Calculated properties

NbCo8 (I4/mmm), on the lattice of MnCo8 by DFT-PBEsol => net magnetic moment μ 1.1 μB/atom
La₃Pd₂ (I4/mmm, tetragonal) by DFT (LDA) => near-Fermi-level density of states (DOS, window half-width ≈ 0.2 eV) 1.057 states/eV per atom